First-principles data

| compound | case | functional | remark | base-10 logarithm of the per-site reverse rate constant in s⁻¹ at 300 °C and unit coverages |
|---|---|---|---|---|
| the reaction Ru(C6H6)(chd)* + O* → Ru(chd)* + cyclo[CH(O)CHCHCHCHCH]* on Ru(10-11) | chd: 1,3-cyclohexadiene | harmonic transition-state theory on rev-vdW-DF2 | this method missed its lab check on barriers; an adsorbate's ring lies on the surface, and has nearly left its metal; only an estimate, as no saddle converged | -13.9 |